Simulation summary

## Sr4MgTe5 in R-3m
HSE06 results
effective mass of electrons: 0.37 m_0

## Ni2In3 in P-3m1, +2% biaxial strain in (11-20), no Poisson relaxation
MS0 results
density of states within about 0.2 eV of the Fermi energy: 0.325 states/eV per atom

## Cd2Be2S3Se in Amm2
r2SCAN results
density: 4.319 g/cm3
average nearest-neighbour interatomic distance: 2.267 Å
unit-cell parameter a: 3.741 Å
cell parameter along the b axis: 7.562 Å
cell parameter along the c axis: 11.36 Å
average distance from Be to its 4 nearest neighbors: 2.196 Å

## MgCaZn3Se5 in Imm2
SevenNet-l3i5 (machine-learned potential) results
remark: without LO-TO splitting
highest phonon wavenumber at q = 0 (without LO–TO splitting): 295 1/cm

## CdY2Ag in P4/mmm
HSE06 results
calculated band-gap energy: 0.00 eV

## In2AlAsSb2 in P3m1, biaxial ε_∥ = +2%, (0001) plane
r2SCAN+SOC results
strain energy per atom: 7.830 meV per atom
average in-plane stress (tensile positive): 1.970 GPa

## Cd2Sn2AsP3 in C2
LDA results
Θ_D (elastic): 280.4 K

## TiNi5 in Cmmm, -3% strain applied along the [001] axis
HSE06 results
remark: without LO-TO splitting
highest phonon wavenumber at q = 0 (without LO–TO splitting): 284 1/cm

## HgSbP in Cm, -1.6% uniaxial strain along [010]
HSE12s results
density of states within about 0.2 eV of the Fermi energy: 0.038 states/eV per atom

## Mg2LiInS4 in I-42m
r2SCAN results
wavenumber of the lowest-lying optical phonon at the Brillouin zone centre (negative if imaginary): 108.1 1/cm
one-third of the trace of the high-frequency dielectric tensor: 4.156
long-wavelength refractive index n_∞ averaged over polarisation directions: 2.039
signed birefringence (n_ε − n_ω): 0.028

## InGa2Al3N6 in P3m1
PET-OMat-S (machine-learned potential) results
formation energy: -0.84 eV per atom

## Cd2ZnS2Te in Imm2
SCAN0 results
calculated band-gap energy: 2.23 eV